Computed values

When an O atom (bonded to 3 Ga; 1.59 Å from the defect) at an O vacancy (charge +2; the missing O was bonded to 3 Ga; nearest metals Ga at 2.0 Å, Ga at 2.1 Å, Ga at 2.5 Å, In at 3.0 Å and Ga at 3.3 Å) in indium gallium oxide (amorphous, 1 In per 5 Ga) is calculated with LAK on r2SCAN geometries (remark: such values missed their lab check; a learned potential made the glass), the ¹⁷O quadrupolar coupling constant C_Q is 5.95 MHz.
When NH₃ adlayer on Si-terminated CoSi₂(111) (1.12 nm² cell) is calculated with harmonic free energies on r2SCAN+rVV10//rev-vdW-DF2 (remark: not checked against measurements; rough, and ignores reactions), the equilibrium coverage at 200 °C and 10 Pa NH₃ is 0.0 per nm², the equilibrium coverage at 300 °C and 10 Pa NH₃ is 0.0 per nm² and the equilibrium coverage at 400 °C and 10 Pa NH₃ is 0.0 per nm².
We ran r2SCAN+rVV10 on Pt adatom on free-standing graphene with a divacancy having 4 edge C atoms substituted by N (remark: not checked against measurements; the atom falls into the opening, which then holds it; leaving the opening costs more) and found that its through-sheet diffusion barrier from where the atom lands is 0.00 eV.
We ran PBE0-D3(BJ)//ωB97X-D3(BJ) on gaseous Me-amd (name: the neutral radical of the N,N'-dimethylacetamidinato ligand) (remark: this method's mean absolute error is over its lab check's limit) and found that its electron affinity (adiabatic) is 1.57 eV.
When cubic BaAl₂ [Fd-3m, #227] (r2SCAN structure) is calculated with HSE06 + Boltzmann transport with a constant mean free path (remark: not checked against measurements), the three-axis average of the transverse orbital MR at a field-mean free path product of 100 T nm is 1.2 %, the three-axis average of the transverse orbital MR at a field-mean free path product of 1000 T nm is 41 %, the orbital LMR at B × MFP = 100 T nm (mean of three axes) is 0.45 % and the orbital LMR at B × MFP = 1000 T nm (mean of three axes) is 7.1 %.
We ran r2SCAN on a pair made of an O-on-N antisite and a N-on-O antisite in sinoite (disilicon dinitride oxide) (charge 0, atom: Si with 4 N at 1.63 to 1.75 Å, 1.6 Å from the defect) and found that its net Bader charge on Si in the ground state is 3.09 e and its change in Si Bader charge relative to the perfect crystal is -0.04 e.
When an H atom (neighbours Zn at 1.58 Å (which has 3 O), Zn at 1.70 Å (4 O); nearest O at 2.24 and 2.53 Å) at an O vacancy holding one H (charge -1; as H on metal; the missing O was bonded to 4 Zn; nearest metals Zn at 1.5 Å, Zn at 1.7 Å, In at 2.1 Å, Zn at 2.7 Å and Zn at 3.3 Å) in amorphous oxide with a metal composition of In:Ga:Zn = 1:1:4 is calculated with HSE06 on r2SCAN geometries (remark: such values missed their lab check, which had only other elements; a learned potential made the glass; it may ionize in a larger cell; metals trap two of the electrons, and in HSE06 such forms are almost never as stable as charge +1), the ²H quadrupole coupling constant C_Q is 0.069 MHz and the EFG asymmetry parameter η is 0.55.
We ran r2SCAN on As replacing Ga in zinc-blende gallium monophosphide [F-43m, #216] (neutral) and found that its As–P distance to the 4 nearest P neighbors is 2.51 angstrom and its spring constant along the As–P axis for each of the 4 nearest P atoms is 3.7 eV/Å².
We ran r2SCAN on an extra Ga atom in hydrogenated amorphous carbon (a-C:H) with 36% H (charge 0, mean over cells' lowest sites) (remark: this method missed its lab check; the glass is a bond-switching model; charge or spin leaves the guest in some cells) and found that its minimum interatomic distance to Ga is 1.73 angstrom.
When solid Hf(C12H20N)(C7H7) (C12H20N has SMILES CC(C)(C)c1ccc(C(C)(C)C)[n-]1, C7H7 has SMILES C1=CC=C[CH-]C=C1) (molecular crystal, space group P21/c, 4 formula units per primitive cell, hypothetical packing copied from the Zr analogue) is calculated with rev-vdW-DF2, the ⟨Hf–N⟩ is 2.347 angstrom, the ⟨Hf–C⟩ is 2.371 angstrom, the closest intermolecular C···H contact is 2.72 angstrom, the shortest H···H contact between neighboring molecules is 2.16 angstrom and the shortest C···C contact between neighboring molecules is 3.41 angstrom.
When an O atom (bonded to 2 In and 2 Zn; 2.90 Å from the defect) at an O vacancy holding two H (charge 0; as two H on metals; the missing O was bonded to 2 In and 1 Ga; nearest metals Ga at 1.8 Å, In at 2.1 Å, Zn at 3.0 Å, In at 3.2 Å and Zn at 3.4 Å) in amorphous oxide with a metal composition of In:Ga:Zn = 5:1:6 is calculated with r2SCAN (remark: not checked against measurements; a learned potential made the glass; includes a lasting rearrangement of the glass; with the core hole its sign may differ), the O 1s XPS binding energy shift (initial-state approximation) referenced to the mean of all O sites in the defect-free film is 0.07 eV and the ΔE_B(O 1s, initial state) with respect to the same site in the defect-free cell is -0.12 eV.
When Al₂O₃/GaN(0001) interface with a nearby oxygen vacancy (4.7 Å into the amorphous Al2O3 from interface 2, the N face, (000-1), of GaN against Al2O3, at a site bonded to 3 Al, Fermi level at the VBM of GaN, against O2 molecules) is calculated with r2SCAN (remark: one site in one model; not checked against measurements), the ΔH_f (q = +1) is 4.02 eV and the ΔH_f (q = 0) is 6.39 eV.
When a freestanding (111)-oriented cubic fluorite CeO₂ (Fm-3m) film 5 cation layers thick (with 1 × (O replaced by 2 F) on each face per 51 Å² cell) is calculated with r2SCAN on r2SCAN+rVV10 geometries (remark: not checked against measurements), the E_surf (mean of both faces, relative to the crystal and free HF and H2O at 0 K) is 0.32 J m⁻², the energy relative to the bulk cubic (fluorite, Fm-3m) phase and free HF and H2O at 0 K is 102.9 meV per cation, the oxygen-to-fluorine substitution energy of the bare film per O replaced by 2 F (reactant HF, byproduct H₂O, negative if favorable) is -1.655 eV and the magnitude of the vacuum-level step across the film is 0.00 eV.
We ran RPBE//rev-vdW-DF2 on *SiBr₃CH₃ → *SiBr₃ + *CH₃ on the Si-terminated (10-12) facet of TaSi₂ (remark: not checked against measurements) and found that its ΔE_rxn (species adsorbed separately) is -0.11 eV.
We ran r2SCAN on cubic magnesium monoxide [Fm-3m, #225] (in tension along [110], other stresses relaxed) and found that its lateral strain normal to both the tensile axis and [001] at 15% elongation is 0.7 %.
We ran optB88-vdW//rev-vdW-DF2 on SiCl3 adsorbed on Ni/Si-terminated NiSi(111) (remark: the same calculation in rev-vdW-DF2 missed its lab check) and found that its E_form (ref. HCl(g), SiH₄(g), H₂(g)) is -3.69 eV.
When an O atom (bonded to Ru, and to Ir of the surface; one of 3 alike) of intact adsorbed RuO4 on clean Ir(111) (coverage 0.98 per nm²) is calculated with RPBE ΔSCF on r2SCAN+rVV10 geometries (remark: not checked against measurements; at best metastable, as a reacted form is lower), the ΔBE(O 1s) vs. O bonded to Ru in RuO₄(g) (adsorbate-free surface work function Φ added) is -4.60 eV.
When an O atom (bonded to 4 Ga; 3.31 Å from the defect) at an O vacancy (charge 0; the missing O was bonded to 2 Ga and 2 Zn; nearest metals Ga at 1.5 Å, Ga at 1.7 Å, Zn at 2.5 Å, Zn at 2.6 Å and Ga at 3.3 Å) in gallium zinc oxide (amorphous, 5 Ga per 1 Zn) is calculated with r2SCAN (remark: such values missed their lab check; a learned potential made the glass), the ¹⁷O quadrupolar coupling constant C_Q is -2.84 MHz and the EFG asymmetry parameter η is 0.81.
When the reaction Ru(PhEt)(chd)* → Ru(cyclo[C(CHCH3)CHCHCHCHCH])(chd)* + H* on Ru(0001) precovered with 5.0 O per nm² (1.59 nm² cell, PhEt: ethylbenzene, chd: 1,3-cyclohexadiene) is calculated with optB88-vdW//rev-vdW-DF2 (remark: the same calculation in rev-vdW-DF2 missed its lab check on clean surfaces' barriers; any barrier to entering the layer is left out), the transition-state energy referenced to the vapor-phase reactant is -1.28 eV.
When W bicrystal (bcc) with O interstitial at its asymmetric Σ27 (1 -4 1)/(-11 -4 5) boundary, 35.4° (site ranked 12 of 88 from the most stable by a learned potential, 0.78 solute atoms per nm²) is calculated with r2SCAN + Landauer transport (remark: this method missed its lab check on pure metals' clean boundaries), the increase in resistance-area product over the clean boundary is -0.027 fΩ m², the areal resistance is 1.43 fΩ m², the average probability that an electron coming from the (1 -4 1) grain is reflected is 55.5 %, the average probability that an electron coming from the (-11 -4 5) grain is reflected is 54.4 % and the Landauer conductance per unit area is 0.3856 ×10¹⁵ S/m².
When the gas-phase reaction Si(CH3)3(N(C(CH3)(NCH3))(CH3)) → HMe-amd + Si(CH2)(CH3)2 (HMe-amd: N,N'-dimethylacetamidine) is calculated with PBE0-D3(BJ), the ν‡ (magnitude of the imaginary frequency) is 1131 1/cm, the C–H distance in the transition state, breaking bond is 1.696 angstrom, the Si–N distance in the transition state, breaking bond is 1.98 angstrom and the transition-state N–H distance for the bond being formed is 1.186 angstrom.
When gaseous SiF2ClI⁻ (doublet, anion of: chlorodifluoroiodosilane) is calculated with ωB97X-D3(BJ), the narrowest F–Si–I angle is 96 ° and the ∠(F–Si–I)_max is 97 °.
We ran r2SCAN+rVV10 on rescaled rev-vdW-DF2 geometries on a single Cl dopant replacing a host atom 2.3 Å under the Pd(111) surface (remark: the same calculation in rev-vdW-DF2 missed its lab check on pure metals) and found that its substitution energy of Cl for Pd (Cl referenced to gas-phase HCl minus ½ H₂, Pd to solid Pd) is 2.13 eV and its solute segregation energy (zero at the corresponding site 4.5 Å deep, negative where this site is more stable) is 0.01 eV.
We ran ωB97X-D3(BJ) on gaseous B(CH2Ph)Cl2⁺ (doublet, cation of: (benzyl)dichloroborane) and found that its central atom–ligand distance d(B–C) is 1.613 angstrom, its shortest central atom–ligand distance d(B–Cl) is 1.720 angstrom, its largest B–Cl separation between centre and ligand is 1.737 angstrom, its narrowest C–B–Cl angle is 118 °, its ∠(C–B–Cl)_max is 121 ° and its chlorine–boron–chlorine angle is 121 °.
We ran r2SCAN+rVV10 on SiH₄/Ta(110), clean surface (coverage 0.81 per nm², reacted: split into SiH (on Ta) and 3 × H (on Ta), 3 Si-H bonds opened) and found that its ΔE_c,nl on adsorption (nonlocal dispersion term) is -0.28 eV.
We ran DD-RSH-CAM on Ir replacing Ga in rhombohedral IGZO [R3m, #160] and found that its nearest-neighbor Ir-O distance (charge state +4) is 1.76 angstrom, its iridium displacement from the lattice site in the +4 charge state is 0.00 angstrom, its nearest-neighbor Ir-O distance (charge state +3) is 1.83 angstrom, its iridium displacement from the lattice site in the +3 charge state is 0.10 angstrom, its nearest-neighbor Ir-O distance (charge state +2) is 1.87 angstrom and its iridium displacement from the lattice site in the +2 charge state is 0.01 angstrom.
We ran LAK on r2SCAN geometries on an O atom (bonded to 3 In at 2.04 to 2.08 Å) in amorphous oxide with a metal composition of In:Ga:Zn = 2:2:1 (defect-free, quenched sample 3) (remark: such values missed their lab check; a learned potential made the glass) and found that its ¹⁷O quadrupolar coupling constant C_Q is 4.41 MHz.
We ran r2SCAN on P on O's site in wurtzite ZnO [P63mc] (remark: a lower state may be missing) and found that its number of unpaired electrons in the +5 charge state is 0.0.
We ran PBEsol on HSE06 geometries on O on C's site next to a vacancy of C in 4H-SiC [P63mc] (4H polytype, charge -1, spin 1/2, on the hexagonal site of C and the quasi-cubic site of C, about Cs symmetry, nucleus: Si with 2 C at 2.19 to 2.20 Å and 3 Si at 2.30 to 2.42 Å, with the most spin) and found that its atomic spin population (Voronoi partitioning) is 0.132 electrons.
When the reaction Si-O + HCl → Si-Cl + H-O of one molecule with one Si-O bond in OSG (SiCOH) with one methyl group per three Si atoms (modeled as Si₃₀C₁₀O₅₅H₃₀) (at one 1.63 Å bond picked for a low product, with the attacked Si bonded to 3 O and 1 C, and the leaving O to 2 Si at an angle of 151° to the bond, with the molecule beside it, before it reacts) is calculated with r2SCAN+rVV10 (remark: the glass is a bond-switching model), the Bader charge on Si at the site of attack is 3.14 e, the net Bader charge on the departing O is -1.64 e, the net Bader charge on the reacting molecule's Cl is -0.38 e and the partial charge (Bader) on the transferred H is 0.37 e.
When the gas-phase reaction B(OtBu)3 + H2O → B(OH)(OtBu)2 + tBuOH is calculated with ωB97M-V//PBE0-D3(BJ) (remark: not checked against measurements; the barrier from the reactants' complex may be much higher), the one-step enthalpic barrier at 298 K, measured from the isolated reactants is 92.2 kJ/mol, the one-step Gibbs free energy barrier at 298 K and 1 bar relative to the separated reactants is 139 kJ/mol, the one-step Gibbs free energy barrier at 500 K and 1 bar relative to the separated reactants is 170 kJ/mol and the one-step Gibbs free energy barrier at 700 K and 1 bar relative to the separated reactants is 202 kJ/mol.
We ran PBE0-D3(BJ)//ωB97X-D3(BJ) on the gas-phase dissociation RhCp(CO)(OH2) → RhCp(OH2) + CO (remark: not checked against measurements) and found that its dissociation energy at 0 K is 2.21 eV.